Within rev-vdW-DF2, Ir substituting for Ti in TiO2-II (space group Pbcn) (1 in 8) is found to have a cell spin magnetic moment of 1 μB and a maximum local spin moment of 0.562 μB.

Sr substituting for La in LaSbO4 (space group C2/c) (1 in 8) was studied in r2SCAN+rVV10, where its cell spin magnetic moment equals 1 μB and its maximum local spin moment equals 0.159 μB.

A P-for-O substitution (5-fold site) in BaO3 (space group Aea2) (x_P = 16.7%) was studied in PBEsol, where its cell spin magnetic moment equals 0.967 μB and its maximum local spin moment equals 0.113 μB.

Within HSE06, a neutral In vacancy defect (site 5 of 6) in In6PAs4Sb (space group P3m1) (periodic cell with 36 atoms) (remark: doubtful) is found to have a cell spin magnetic moment of 0.000 μB and a maximum local spin moment of 0.001 μB.

Within HSE06, a neutral Co vacancy defect in Sr2RuCoO6 (space group C2/m) (periodic cell with 40 atoms) is found to have a cell spin magnetic moment of 21 μB and a maximum local spin moment of 3.173 μB.

A neutral Zn antisite on the Se site (next to 1 Cd and 3 Mg) in Mg2CdZn2Se5 (space group P1) (periodic cell with 30 atoms) was studied in r2SCAN (remark: doubtful), where its cell spin magnetic moment equals 2 μB.

Within PBEsol, a neutral Ba vacancy defect in BaNpP2O8 (space group C2/c) (periodic cell with 48 atoms) is found to have a cell spin magnetic moment of 10 μB and a maximum local spin moment of 2.281 μB.

Within BEEF-vdW, a Bi-for-Te substitution (next to 1 Cd and 3 Hg) in Cd2HgZnTe4 (space group R3m) (site fraction 1/16) (remark: doubtful: the moment doesn't fit the electron count, so bands are partly filled on this k-mesh) is found to have a cell spin magnetic moment of 0.556 μB and a maximum local spin moment of 0.113 μB.

Within PBEsol, a Pd-for-In substitution in wolframite indium niobate (site fraction 1/4) is found to have a cell spin magnetic moment of 1 μB and a maximum local spin moment of 0.521 μB.

A Nb-for-Ti substitution (8-fold site) in Cs4Ti3S14 (space group C2/c) (site fraction 1/6) was studied in r2SCAN, where its cell spin magnetic moment equals 1 μB and its maximum local spin moment equals 0.548 μB.

Within SOGGA, a neutral Ga vacancy defect (site 1 of 3) in In4Ga3Sb7 (space group Cm) (periodic cell with 42 atoms) is found to have a cell spin magnetic moment of 0.978 μB and a maximum local spin moment of 0.099 μB.

Within r2SCAN, Hf substituting for Cu in chalcopyrite CuInS2 (space group I-42d) (1 in 8) is found to have a cell spin magnetic moment of 0.926 μB and a maximum local spin moment of 0.300 μB.